Calculated properties

DFT (r2SCAN) gives MgHg3S2Se2 in R-3m an energy of formation of -0.45 eV/atom.